DFT results

crystal	space group	system	method	Poisson's ratio (Hill average)	longitudinal speed of sound in a polycrystal [km/s]	transverse speed of sound in a polycrystal [km/s]	elastic Debye temperature [K]
Cs2KGaF6	Fm-3m	-	DFT-PBE	0.286	3.642	1.993	246.8
Ca2FeH6	Fm-3m	on the lattice of Ca2OsH6	DFT-PBE	0.164	5.952	3.774	563.0
inverse perovskite AlSc3N	-	lattice fixed to that of Sc3InN	DFT-PBE	0.174	7.799	4.899	613.7
RhMn3N	No. 221	-	DFT (LDA)	0.262	7.988	4.539	697.7